r2SCAN+rVV10 predicts that the (100) monoclinic VPt3 surface (space group #11) (9.4 Å film) has a surface energy of 2.37 J/m². PET-OMAD-S (machine-learned potential) gives the (101) tetragonal VAu3 surface (space group #129) (9.1 Å film) a surface energy of 1.51 J/m².